Q: What does r²SCAN give for Ta$_{3}$Ge$_{2}$Sn (P3m1)?
A: The N(E) within ~0.4 eV of E$_{F}$ is 0.608 states/eV per atom.

Task: estimate the r²SCAN result for Sn (tin) (Cmcm) (remark: doubtful: the gap is so narrow that the bands may be crossed or inverted).
Answer: theoretical smallest valence-to-conduction band gap at the same k-point 0.223 eV
Experimentally, Sn (α, Fd-3m) has a band gap of 0.0 eV (300 K).

Task: estimate the HSE06+D3(BJ) result for Ga2BrCl (Amm2) (remark: doubtful: it relaxed to a cell whose proportions differ from the given one's by over 8%).
Answer: GaCl–GaBr mixing energy (Cmcm endmembers as reference) 2.704 meV atom⁻¹

Q: What does PBEsol give for Zn$_{2}$Ni$_{2}$Ca (I4/mmm) (remark: without LO-TO splitting)?
A: The highest optical phonon frequency at Γ is 262 cm-1.